DFT results

Ag2Ir2O5 [C2/m] was studied in r²SCAN, where its theoretical band gap E_g equals 0.00 eV.
Mn2Fe2O7 [Fd-3m, #227] was studied in HSE06, where its theoretical band gap E_g equals 2.25 eV.
YCo2GaO5 [P63/mmc] was studied in r²SCAN, where its theoretical band gap E_g equals 1.22 eV.
TlAgS2 [I-4m2] was studied in HSE06, where its theoretical band gap E_g equals 0.12 eV. Experimentally, TlAgS2 (phase not stated) has a band gap of 1.1 eV.
Ba2GeSiP4 [P42/nnm] was studied in r²SCAN, where its theoretical band gap E_g equals 0.42 eV.
Within r²SCAN, B3NO6 [P1] is found to have a theoretical band gap E_g of 1.79 eV.
inverse Heusler Mn2NiSb was studied in r²SCAN, where its theoretical band gap E_g equals 0.00 eV.
Within r2SCAN+rVV10, Ag5AlS4 [P-421m, #113] is found to have a theoretical band gap E_g of 1.01 eV.
Within r²SCAN, Ti2Co3RhIn2 [P4/nmm, #129] is found to have a theoretical band gap E_g of 0.00 eV.
Within r²SCAN, Sr3PtTe4 [P21/m, #11] is found to have a theoretical band gap E_g of 0.64 eV.
Within r2SCAN+U, Li10MnVO7 [P3m1, #156] is found to have a theoretical band gap E_g of 2.35 eV.
NiCoMnMo4B7N7S8Cl6 [P-3, #147] was studied in r2SCAN+rVV10, where its theoretical band gap E_g equals 0.40 eV.
Pt2MoO7 [P21/c, #14] was studied in HSE06, where its theoretical band gap E_g equals 1.71 eV.
Within r²SCAN, AlRuO3 [P-1, #2] (treated as non-magnetic) is found to have a theoretical band gap E_g of 0.27 eV.
Cd2AlAsS2 [R3m, #160] was studied in HSE06, where its theoretical band gap E_g equals 0.00 eV.
Within r²SCAN, Pt3Ge7Ru4O21 [Cmc21] (no spin) is found to have a theoretical band gap E_g of 0.00 eV.
Within HSE06, B7Se3 [C2/m] is found to have a theoretical band gap E_g of 0.50 eV.
Within HSE06, Li4AgO3 [Pmmm, #47] is found to have a theoretical band gap E_g of 2.07 eV.
Within r²SCAN, YScMnNiIr [Cc, #9] is found to have a theoretical band gap E_g of 0.00 eV.
Within r²SCAN, MnCoAs [F-43m] is found to have a theoretical band gap E_g of 0.00 eV.
Within HSE06, Ca3Nb4O12F2 [R-3m, #166] is found to have a theoretical band gap E_g of 4.21 eV.
Within HSE06, B5C36N5 [P3m1] is found to have a theoretical band gap E_g of 0.00 eV.
IrPtSnSiSb [Pc] (no spin) was studied in r2SCAN+rVV10, where its theoretical band gap E_g equals 0.00 eV.
Within HSE06, FeS [P-62m, #189] is found to have a theoretical band gap E_g of 2.06 eV. In the lab, FeS (phase not stated) shows a band gap of 0.1 eV.